We ran DD-PBE0 on HSE06 geometries on a substitutional Fe impurity at the Ga site complexed with a N vacancy in GaN (charge 0, spin 2, about Cs symmetry, nucleus: N with 3 Ga at 1.91 to 1.94 Å and 1 Fe at 2.02 Å, 2.02 Å from the atom with the most spin, mean of 2 alike) and found that its isotropic hyperfine parameter A_iso of ¹⁴N is 2.99 MHz, its axial part b of the ¹⁴N hyperfine interaction (A∥ = a_iso + 2b) is 0.58 MHz, its e²Qq/h (¹⁴N) is -0.88 MHz and its Voronoi atomic spin population ρ is 0.070 electrons.

We ran r2SCAN+rVV10 on rev-vdW-DF2 geometries on an ordered monolayer of the amine C4H11N (R-NH2 → RNH2*, R = butyl) on bare (0001)-oriented ruthenium surface (Γ = 5.29 molecules nm⁻², 1/cell) (remark: not checked against measurements) and found that its monolayer formation energy per molecule from the uncoated substrate and the vapor (negative values favorable) is -1.35 eV and its WF of the uncoated surface is 5.16 eV.